| Formula | Symmetry | System | Theory | Result |
|---|---|---|---|---|
| K3Pt4Pb4 | I-43m | (411) surface | r2SCAN meta-GGA | surface energy γ 0.53 J m⁻² |
| LuO3Rh perovskite | - | - | r2SCAN meta-GGA | interband spacing to the next-higher band at the electron band edge 0.05 eV; minimum VB1–VB2 splitting over states near the VBM 0.00 eV; minimum eigenvalue of the hole effective-mass tensor 2.70 m_e; highest hole effective mass in any crystal direction 3.56 m_e; magnitude of the exchange splitting of the valence band edge 0.00 eV; vertical energy spacing from the valence band edge to the next band below 0.02 eV |